* amorphous In-Zn-O with In:Zn = 1:2, Zn atom (bonded to 4 O; 3.32 Å from the defect) at interstitial H (charge -1; as a hydroxyl; nearest metals Zn at 2.7 Å, In at 2.7 Å, Zn at 2.8 Å, Zn at 3.1 Å and Zn at 3.1 Å): HSE06 on r2SCAN geometries (remark: such values missed their lab check; a learned potential made the glass; it may ionize in a larger cell; metals trap two of the electrons, and in HSE06 such forms are almost never as stable as charge +1; includes a lasting rearrangement of the glass; the sign means little, as η is near 1) ⁶⁷Zn C_Q -10.7 MHz
* amorphous Ga-Zn-O with Ga:Zn = 1:5, Zn atom (bonded to 4 O; 3.53 Å from the defect) at an O vacancy holding one H (charge +1; as H on metal; the missing O was bonded to 1 Ga and 2 Zn; nearest metals Ga at 1.8 Å, Zn at 1.9 Å, Zn at 2.4 Å, Zn at 3.3 Å and Zn at 3.6 Å): LAK on r2SCAN geometries (remark: such values missed their lab check; a learned potential made the glass) ⁶⁷Zn C_Q -22.8 MHz